First-principles data

* regular O atom near the interface of amorphous SiO2 on rutile SnO2(101), 3.7 Å into the amorphous SiO2 from interface 1, total charge +1, reaction: O-H → H on another O, sought towards the channel's middle: DFT-HSE06 (remark: one path at one site in one model; the reactants have a lower arrangement; not checked against measurements) energy change of the reaction (products minus reactants) -0.60 eV
* an N vacancy near the interface of Al2SiO5 on GaN(0001), 4.1 Å into the GaN from interface 1, the Ga face, (0001), of GaN against Al2SiO5, total charge +1, reaction: the N vacancy + H2 → 2 H on its cations: DFT-r2SCAN (remark: one path at one site in one model; the H2 is bound to the site; the start is hardly a minimum; not checked against measurements) energy change of the reaction (products minus reactants) -1.78 eV
* As• defect bonded to one each of Al, Ga and In near the Al$_{2}$O$_{3}$/In$_{0.5}$Ga$_{0.5}$As(001) (As-terminated) interface, 1.1 Å into the In0.5Ga0.5As from interface 1, the upper As-terminated (001) face of In0.5Ga0.5As against Al2O3, total charge 0, reaction: among the atoms of As-H + HF, a step that breaks As-H, Al-O and F-H and forms As-As, O-Al, O-Al, Al-O, Al-O and H-H: r2SCAN+rVV10 (remark: one path at one site in one model; an end point may not be fully relaxed; may include a change elsewhere in the stack; not checked against measurements) energy change of the reaction (products minus reactants) -1.50 eV
* V_O near the SiO$_{2}$/Si$_{0.75}$Ge$_{0.25}$(001) interface, Si$_{0.75}$Ge$_{0.25}$ strained to Si, 2.0 Å into the amorphous SiO2 from interface 1, total charge +1, reaction: among the atoms of Si-H-Si, a step that breaks Si-H and forms Si-Si and O-H: DFT-HSE06 (remark: one path at one site in one model; the products have a lower arrangement; not checked against measurements) energy change of the reaction (products minus reactants) 0.96 eV
* missing O atom near the interface of amorphous Y$_{2}$O$_{3}$ with amorphous SiO$_{2}$, 1.3 Å into the amorphous Y2O3 from interface 1, total charge 0, reaction: among the atoms of the O vacancy + H2, a step that breaks Y-O, Y-H, Y-O and Y-H and forms Y-H, Y-O, Y-H and Y-H: DFT-r2SCAN (remark: one path at one site in one model; an end point may not be fully relaxed; the path dips below its end; not checked against measurements) energy change of the reaction (products minus reactants) 0.08 eV
* an As dangling bond (backed by two Ga and one Al) near the interface of Al2O3 on As-terminated GaAs(001), 1.0 Å into the GaAs from interface 2, the lower As-terminated (001) face of GaAs against Al2O3, total charge 0, reaction: As-H + H′2 → As-H′ + HH′: DFT-HSE06 (remark: one path at one site in one model; not checked against measurements) energy change of the reaction (products minus reactants) -0.19 eV
* dangling bond of C3≡Si• type near the SiO$_{2}$ interface with both polar faces of 4H-SiC (model 3), 0.6 Å into the 4H-SiC from interface 1, the Si face, (0001), of 4H-SiC against SiO2, total charge 0, reaction: Si• + H2O → Si-OH + H: HISS (remark: one path at one site in one model; the released atom ends up bonded, not free; not checked against measurements) energy change of the reaction (products minus reactants) -2.60 eV
* Ge dangling bond, two Ge and one Si backbonds, near the SiO$_{2}$/Si$_{0.25}$Ge$_{0.75}$(001) interface with relaxed Si$_{0.25}$Ge$_{0.75}$, 0.5 Å into the Si0.25Ge0.75 from interface 2, total charge 0, reaction: Ge• + H2O → Ge-OH + H: HISS (remark: one path at one site in one model; the released atom ends up bonded, not free; an end point may not be fully relaxed; the path dips below its end; not checked against measurements) energy change of the reaction (products minus reactants) 1.74 eV
* single oxygen vacancy near the interface between (100)-oriented orthorhombic HfO$_{2}$ and the amorphous SiO$_{2}$ beneath it, 5.0 Å into the amorphous SiO2 from interface 1, total charge 0, reaction: Si-Si + H2O → Si-OH + H-Si: DFT-HSE06 (remark: one path at one site in one model; may include a change elsewhere in the stack; the products have a lower arrangement; the start differs between HSE06 and r2SCAN; not checked against measurements) energy change of the reaction (products minus reactants) -0.99 eV
* a regular Si-Si bond near the interface of SiO2 on Si0.5Ge0.5(001) strained to Si, 1.6 Å into the Si0.5Ge0.5 from interface 1, total charge 0, reaction: Si-Si + HCl → Si-Cl + H-Si: DFT-r2SCAN (remark: one path at one site in one model; not checked against measurements) energy change of the reaction (products minus reactants) 0.50 eV
* Ge dangling-bond defect of the Ge_2O≡Ge type near the interface of GeO$_{2}$ on Ge(001), 0.9 Å into the Ge from interface 1, total charge 0, reaction: Ge• + HF → Ge-F + H: DFT-HSE06 (remark: one path at one site in one model; the path dips below its end; not checked against measurements) energy change of the reaction (products minus reactants) 1.51 eV
* regular Si-Si bond site near the interface in model 3 of the SiO$_{2}$/Si(001) stack, 1.6 Å into the Si from interface 1, total charge 0, reaction: Si-Si + HCl → Si-Cl + H-Si: DFT-HSE06 (remark: one path at one site in one model; not checked against measurements) energy change of the reaction (products minus reactants) 0.50 eV